HSE06 on r2SCAN geometries gives a Zn atom (bonded to 4 O; 3.89 Å from the defect) at an O vacancy holding one H (charge -1; as H on metal; the missing O was bonded to 1 In, 1 Ga and 2 Zn; nearest metals Zn at 1.8 Å, In at 2.0 Å, Ga at 2.2 Å, Zn at 2.3 Å and In at 3.4 Å) in amorphous InGaZnO₄ generated with a cooling rate of 270 K/ps (remark: such values missed their lab check; a learned potential made the glass; it may ionize in a larger cell; metals trap two of the electrons, and in HSE06 such forms are almost never as stable as charge +1; includes a lasting rearrangement of the glass) an electric quadrupole interaction constant C_Q(⁶⁷Zn) of 31.1 MHz.